diamond cubic silicon, complex formed by Se at a substitutional site and Bi at a substitutional site, charge 0, spin 1/2, about C3v symmetry, nucleus: Si with 3 Si at 2.33 to 2.34 Å and 1 Se at 2.44 Å, with the most spin, mean of 3 alike / r2SCAN on HSE06 geometries (remark: probably depends on the cell's size; the isotropic part lacks core polarization) / ²⁹Si a_iso: -29.2 MHz / A_dip(²⁹Si) (A∥ = A_iso + 2A_dip): -12.2 MHz
4H-silicon carbide [P63mc, hexagonal], interstitial Ag atom, 4H polytype, charge 0, spin 1/2, about Cs symmetry, nucleus: Si with 4 C at 1.85 to 1.91 Å and 1 Si at 2.44 Å, 2.44 Å from the atom with the most spin / r2SCAN on HSE06 geometries (remark: this charge is never the stable one; the isotropic part lacks core polarization) / ²⁹Si a_iso: -20.9 MHz / A_dip(²⁹Si) (A∥ = A_iso + 2A_dip): -0.46 MHz
beta-silicon nitride, complex formed by a P-for-Si substitution and a Ge-for-Si substitution, charge 0, spin 1/2, about C1 symmetry, nucleus: Si with 4 N at 1.72 to 1.74 Å, 5.93 Å from the atom with the most spin / r2SCAN on HSE06 geometries (remark: this charge is never the stable one; the isotropic part lacks core polarization) / ²⁹Si a_iso: -29.7 MHz / A_dip(²⁹Si) (A∥ = A_iso + 2A_dip): -1.56 MHz
low quartz (silica), complex formed by an O self-interstitial and a Zr-for-Si substitution, charge -1, spin 1/2, about C1 symmetry, nucleus: Si with 5 O at 1.66 to 1.79 Å, 1.79 Å from the atom with the most spin / PBEsol on HSE06 geometries (remark: the isotropic part lacks core polarization) / ²⁹Si a_iso: 31.1 MHz / A_dip(²⁹Si) (A∥ = A_iso + 2A_dip): -0.94 MHz